DFT results

We ran DFT (PBEsol) on Ti3MoAl2 (space group P4/mmm) and found that its N(E) within ~0.2 eV of E_F is 0.639 states/eV per atom, its isotropic shear modulus μ (Hill approximation) is 55.14 GPa, its Young's modulus (Voigt–Reuss–Hill average) is 145.5 GPa, its elastic stiffness constant C11 is 198.8 GPa, its elastic stiffness constant C12 is 120.3 GPa and its elastic stiffness constant C13 is 99.68 GPa.

When V2TaNbC4 (space group Pmmm) is calculated with r2SCAN meta-GGA, the N(E) within ~0.2 eV of E_F is 0.496 states/eV per atom.